According to r2SCAN+rVV10, CsKTiS3 (C2/c) has an avg. Bader vol. (Cs) of 38.3 Å^3, an avg. Bader vol. (K) of 21.2 Å^3, an avg. Bader vol. (Ti) of 9.7 Å^3 and an avg. Bader vol. (S) of 34.2 Å^3.
At the r2SCAN+rVV10 level, tetragonal Ce2CaTe4 (I-42d) shows an avg. Bader vol. (Ca) of 14.8 Å^3, an avg. Bader vol. (Ce) of 22.2 Å^3 and an avg. Bader vol. (Te) of 40.1 Å^3.
At the r2SCAN+rVV10 level, monoclinic La2HBr3 (C2/m) shows an avg. Bader vol. (La) of 25.5 Å^3, an avg. Bader vol. (H) of 11.3 Å^3 and an avg. Bader vol. (Br) of 35.7 Å^3.
According to r2SCAN, triclinic Co3Sr3N5 (P-1) has an avg. Bader vol. (Sr) of 17.2 Å^3, an avg. Bader vol. (Co) of 10.2 Å^3 and an avg. Bader vol. (N) of 15.1 Å^3.
At the r2SCAN level, monoclinic Al7Pt4Sc3 (C2/m) shows an avg. Bader vol. (Sc) of 11.4 Å^3, an avg. Bader vol. (Pt) of 34.8 Å^3 and an avg. Bader vol. (Al) of 9.2 Å^3.
According to r2SCAN, rhombohedral Eu6PoO12 (R-3) has an avg. Bader vol. (Eu) of 15.3 Å^3, an avg. Bader vol. (Po) of 12.2 Å^3 and an avg. Bader vol. (O) of 14.7 Å^3.
According to r2SCAN+U, Sr2YMn2GaO7 (Ima2) has an avg. Bader vol. (Sr) of 17.0 Å^3, an avg. Bader vol. (Y) of 12.8 Å^3, an avg. Bader vol. (Mn) of 10.7 Å^3, an avg. Bader vol. (Ga) of 9.5 Å^3 and an avg. Bader vol. (O) of 14.9 Å^3.
According to r2SCAN, hexagonal CuTiSi (P-62m) has an avg. Bader vol. (Ti) of 10.5 Å^3, an avg. Bader vol. (Cu) of 13.2 Å^3 and an avg. Bader vol. (Si) of 17.3 Å^3.
According to r2SCAN, triclinic Cr5Ba2S10 (P-1) has an avg. Bader vol. (Ba) of 26.4 Å^3, an avg. Bader vol. (Cr) of 9.4 Å^3 and an avg. Bader vol. (S) of 24.4 Å^3.
According to r2SCAN, tetragonal Al3PdRh2 (P4/mmm) has an avg. Bader vol. (Rh) of 21.9 Å^3, an avg. Bader vol. (Pd) of 21.0 Å^3 and an avg. Bader vol. (Al) of 5.5 Å^3.
At the r2SCAN level, orthorhombic CuBi3SrS6 (Pmc21) shows an avg. Bader vol. (Sr) of 18.5 Å^3, an avg. Bader vol. (Bi) of 22.7 Å^3, an avg. Bader vol. (Cu) of 14.1 Å^3 and an avg. Bader vol. (S) of 27.1 Å^3.
At the r2SCAN level, TaNb4Cu4Si4 (I4/m) shows an avg. Bader vol. (Ta) of 16.0 Å^3, an avg. Bader vol. (Nb) of 14.6 Å^3, an avg. Bader vol. (Cu) of 12.2 Å^3 and an avg. Bader vol. (Si) of 15.5 Å^3.
According to r2SCAN, rhombohedral AuAgPdLa (R3m) has an avg. Bader vol. (La) of 21.7 Å^3, an avg. Bader vol. (Pd) of 22.2 Å^3, an avg. Bader vol. (Ag) of 20.0 Å^3 and an avg. Bader vol. (Au) of 25.4 Å^3.
According to r2SCAN+rVV10, rhombohedral AgTlNa2Br6 (R3) has an avg. Bader vol. (Na) of 9.6 Å^3, an avg. Bader vol. (Tl) of 20.2 Å^3, an avg. Bader vol. (Ag) of 19.6 Å^3 and an avg. Bader vol. (Br) of 37.8 Å^3.
At the r2SCAN level, Y5Rh3 (P-1) shows an avg. Bader vol. (Y) of 18.6 Å^3 and an avg. Bader vol. (Rh) of 33.9 Å^3.
According to r2SCAN+rVV10, monoclinic Dy4Po3S4 (C2/m) has an avg. Bader vol. (Dy) of 16.5 Å^3, an avg. Bader vol. (Po) of 43.3 Å^3 and an avg. Bader vol. (S) of 28.0 Å^3.
According to r2SCAN+rVV10, Y6AsTe5 (C2/m) has an avg. Bader vol. (Y) of 17.1 Å^3, an avg. Bader vol. (As) of 34.5 Å^3 and an avg. Bader vol. (Te) of 40.6 Å^3.
At the r2SCAN level, cubic CoSi64 (P-43m) shows an avg. Bader vol. (Co) of 12.6 Å^3 and an avg. Bader vol. (Si) of 20.0 Å^3.
According to r2SCAN, tetragonal Sn3Pd4ScBa2 (P-4m2) has an avg. Bader vol. (Ba) of 26.4 Å^3, an avg. Bader vol. (Sc) of 13.8 Å^3, an avg. Bader vol. (Pd) of 25.4 Å^3 and an avg. Bader vol. (Sn) of 25.1 Å^3.
At the r2SCAN level, monoclinic MoTi2 (C2/m) shows an avg. Bader vol. (Ti) of 12.6 Å^3 and an avg. Bader vol. (Mo) of 23.9 Å^3.
At the r2SCAN+rVV10 level, RbPaCl14 (P1) shows an avg. Bader vol. (Rb) of 28.9 Å^3, an avg. Bader vol. (Pa) of 17.5 Å^3 and an avg. Bader vol. (Cl) of 29.6 Å^3.
According to r2SCAN+rVV10, KAuCl2 (R-3m) has an avg. Bader vol. (K) of 21.4 Å^3, an avg. Bader vol. (Au) of 40.5 Å^3 and an avg. Bader vol. (Cl) of 34.7 Å^3.
According to r2SCAN+rVV10, trigonal C7H3N2NaO6 (P3121) has an avg. Bader vol. (Na) of 8.2 Å^3, an avg. Bader vol. (C) of 9.5 Å^3, an avg. Bader vol. (O) of 16.5 Å^3, an avg. Bader vol. (N) of 7.2 Å^3 and an avg. Bader vol. (H) of 4.9 Å^3.
At the r2SCAN level, hexagonal Co6ErGe6 (P6/mmm) shows an avg. Bader vol. (Er) of 13.7 Å^3, an avg. Bader vol. (Co) of 11.5 Å^3 and an avg. Bader vol. (Ge) of 14.9 Å^3.
According to r2SCAN, RbCuCdF6 (Imma) has an avg. Bader vol. (Rb) of 26.8 Å^3, an avg. Bader vol. (Cu) of 6.9 Å^3, an avg. Bader vol. (Cd) of 14.4 Å^3 and an avg. Bader vol. (F) of 14.5 Å^3.
At the r2SCAN+rVV10 level, KBiSe2 (R-3m) shows an avg. Bader vol. (K) of 21.5 Å^3, an avg. Bader vol. (Bi) of 23.9 Å^3 and an avg. Bader vol. (Se) of 37.2 Å^3.
At the r2SCAN+U level, cubic Np3AgK4O12 (Im-3m) shows an avg. Bader vol. (K) of 18.4 Å^3, an avg. Bader vol. (Ag) of 16.4 Å^3, an avg. Bader vol. (Np) of 13.8 Å^3 and an avg. Bader vol. (O) of 14.8 Å^3.
At the r2SCAN level, TlInCr2O8·2H2O (C2/m) shows an avg. Bader vol. (Tl) of 26.7 Å^3, an avg. Bader vol. (In) of 11.4 Å^3, an avg. Bader vol. (Cr) of 7.2 Å^3, an avg. Bader vol. (O) of 16.2 Å^3 and an avg. Bader vol. (H) of 1.7 Å^3.
According to r2SCAN, rhombohedral Pt4Ru (R-3m) has an avg. Bader vol. (Ru) of 13.3 Å^3 and an avg. Bader vol. (Pt) of 15.3 Å^3.
According to r2SCAN, scheelite lutetium orthovanadate has an avg. Bader vol. (Lu) of 11.4 Å^3, an avg. Bader vol. (V) of 6.8 Å^3 and an avg. Bader vol. (O) of 12.4 Å^3.
At the r2SCAN level, rhombohedral OsBaRb2O6 (R-3) shows an avg. Bader vol. (Rb) of 25.2 Å^3, an avg. Bader vol. (Ba) of 23.6 Å^3, an avg. Bader vol. (Os) of 8.7 Å^3 and an avg. Bader vol. (O) of 15.6 Å^3.
At the r2SCAN+U+rVV10 level, monoclinic CuSb2Xe2F16 (P21/c) shows an avg. Bader vol. (Cu) of 8.8 Å^3, an avg. Bader vol. (Sb) of 8.2 Å^3, an avg. Bader vol. (Xe) of 31.5 Å^3 and an avg. Bader vol. (F) of 15.3 Å^3.